Calculations on tetragonal Fe1 Ti4 Zn1 in P4/mmm with PBEsol yield a DOS within ~0.2 eV of E_F of 0.687 states/eV per atom, an isotropic shear modulus μ (Hill approximation) of 61.77 GPa, a Hill-averaged Young's modulus of 161.6 GPa, an elastic stiffness coefficient c11 of 252.1 GPa, an elastic stiffness coefficient c12 of 77.05 GPa and an elastic stiffness coefficient c13 of 111.5 GPa. With SevenNet-0 (machine-learned potential), we obtain for the monoclinic Pd5 Ti2(001) surface in C2/c (3.5 Å film) a γ_surf of 1.5 J m-2. Calculations on gold-site platinum in rhombohedral Au1 Mg4 Zn3 in R-3m (1 in 4) with HSE06 yield a DOS within ~0.4 eV of E_F of 0.271 states/eV per atom. Calculations on cerium-site tantalum in a sheet of Ce1 H2 O6 P2 (1 in 4) with r²SCAN yield an energy of substitution of 0.7 eV. Calculations on monoclinic Cu2 Hf1 Rb2 Te4 in C2/m with PET-MAD-S 1.6 (machine-learned potential) yield a bulk modulus K of 33 GPa. With HSE06, we obtain for the hexagonal Sn2 Ta1(11-20) surface in P6_222 (11.6 Å film) (remark: doubtful: it includes the strain energy of another functional's geometry) a γ_surf of 1.3 J m-2. Calculations on the orthorhombic Sb1 Zr1(010) surface in Cmcm (15.6 Å film) with r²SCAN+SOC yield a work function Φ of 4.5 eV. Calculations on tetragonal Au1 La2 Pt2 in P4/mbm with PET-OMAD-S (machine-learned potential) (remark: without LO-TO splitting) yield a top zone-centre optical mode of 157 cm-1. Calculations on the tetragonal Cu1 Hf1 Pd1(110) surface in I4mm (9.5 Å film) with BEEF-vdW yield a DOS within ~0.2 eV of E_F of 0.512 states/eV per atom. With MACE-MPA-0 (machine-learned potential), we obtain for carbon-site sulfur in rhombohedral B2 C1 U1 in R-3m (1 in 6) an energy of substitution of 1.1 eV. Calculations on a neutral Ge vacancy (site 2 of 2) in YGe2TaO8 in I-4m2 (36-atom cell, from the pure elements) with PBEsol (remark: doubtful: two programs disagree under PBEsol) yield a formation energy E_f of 7.1 eV. Calculations on rhombohedral Co1 Cu1 O3 in R-3 with r²SCAN yield a DOS within ~0.4 eV of E_F of 0.790 states/eV per atom. Calculations on lead-site tin in hexagonal La5 Pb3 Sb1 in P6_3/mcm (16.7% Sn) with r²SCAN yield a DOS within ~0.4 eV of E_F of 0.669 states/eV per atom. With r²SCAN+D3(BJ), we obtain for a neutral arsenic-site vacancy in monoclinic As1 I1 Te1 in C2/m (36-atom cell, from the pure elements) a formation energy E_f of 1.5 eV. With r²SCAN, we obtain for oxygen-site germanium (site 2 of 2) in rhombohedral Ni4 O8 Sr1 in R-3m (1 in 16) (remark: doubtful: the moment doesn't fit the electron count, so bands are partly filled on this k-mesh) a total spin moment per cell of 5.339 μB and a maximum site-projected spin moment of 1.294 μB. With r²SCAN+D4, we obtain for a 2D sheet of monoclinic Ga6 In2 S1 Se7 in Cm (2 layers) (remark: doubtful) a CBM depth below vacuum of 3.9 eV. Calculations on the (010) surface of BaZn2Sb2 in Pnma (9.0 Å film) with r²SCAN yield an ionization energy of 3.9 eV. Calculations on Ga substituting for Ta in double perovskite Sr2AlTaO6 in Fm-3m (1 in 4) with r²SCAN yield a lattice parameter along the a axis of 7.771 Å, an average nearest-neighbor distance at the 6-coordinate dopant site of 1.985 Å and a ΔV_atom/V_atom of -0.611 %. With r²SCAN+rVV10, we obtain for monoclinic Ga2 In1 Te3 in Cm a harmonic average of the effective mass of holes over crystal directions of 0.318 m0. Calculations on nickel-site aluminum (6-fold site) in hexagonal Ni5 Sc1 in P6/mmm (10% Al) with LDA (remark: doubtful) yield a total spin moment per cell of 0.001 μB. Calculations on Pd substituting for Co in Ru6CoAg in P4/mmm (1 in 4) with PBEsol yield a DOS within ~0.4 eV of E_F of 1.303 states/eV per atom. Calculations on a neutral copper-site vacancy in cubic Cu1 Ni4 Zr1 in F-43m (24-atom cell, from the pure elements) with r²SCAN+SOC yield a formation energy E_f of 1.7 eV. Calculations on a 2D sheet of rhombohedral S8 Ta1 Zr3 in R-3m (3 layers) with r²SCAN+D3(BJ) yield a DOS within ~0.2 eV of E_F of 0.345 states/eV per atom. With PBEsol, we obtain for neutral antisite germanium on the tin sublattice in monoclinic Ge5 Si2 Sn1 in Pm (32-atom cell, from the pure elements) a formation energy E_f of -0.3 eV.